{"formula": "Q³ α-cristobalite SiO2(101) surface (4.9 SiOH nm⁻²)", "case": "band of the umbrella of CH3 bonded to N (6 modes per cell) at the reacting site after the step O-SiMe3* + Sn(NMe2)4 → O-Sn(NMe2)3* + SiMe3(NMe2) (earlier: SiMe3(NMe2) binds at O-H and loses NMe2 as HNMe2), 1.6 nm² surface cell", "xc": "r2SCAN+rVV10", "remark": "not checked against measurements; the product may have lower forms", "infrared intensity (per cell, field normal to the surface) [km/mol]": 2.5}
{"formula": "acid dissociation [Bi(C4H4O6)(H2O)5]⁺ ⇌ [Bi(C4H3O6)(H2O)3] + 2 H2O + H⁺ in water", "case": "ligand, in any protonation state: L-tartrate", "xc": "ωB97M-V/SMD//B3LYP-D4 with no outer waters and a literature proton hydration energy", "remark": "this method missed its lab check; the method's mean absolute error on like measurements is 4.1 log units", "pKa at 25 °C": -2.6, "standard Gibbs energy of reaction at 25 °C [kJ/mol]": -14.8}
{"formula": "reaction MoHCp(CO)3* + O* → MoH(CO)3* + cyclo[CH(O)CHCHCHCH]* on Mo(110) precovered with 11.4 O per nm²", "case": "supercell area of 1.75 nm²", "xc": "harmonic transition-state theory on rev-vdW-DF2", "remark": "this method missed its lab check on clean surfaces' barriers; a bond is so stretched that an adsorbate may be little more than its pieces; it may split as it lands; the layer rearranges into a lower form than its reference; the layer has a lower arrangement that the search missed; the barrier may be far too high, as the path may not begin at the reactant's lowest pose; only an estimate, as no saddle converged; may be too fast, as any rise to the separated fragments isn't counted", "log10 of the forward rate constant in s⁻¹ (200 °C, per site at unit coverages)": -23.5, "log10 of the forward rate constant in s⁻¹ (300 °C, per site at unit coverages)": -16.8, "log10 of the forward rate constant in s⁻¹ (400 °C, per site at unit coverages)": -12.1}
{"formula": "HI* dissociation into H* and I* on PF3-covered Ru(0001) (PF3 coverage 2.9 nm⁻²)", "case": "supercell area of 1.02 nm²", "xc": "rev-vdW-DF2", "remark": "not checked against measurements", "reaction energy (each species adsorbed separately) [eV]": -2.14}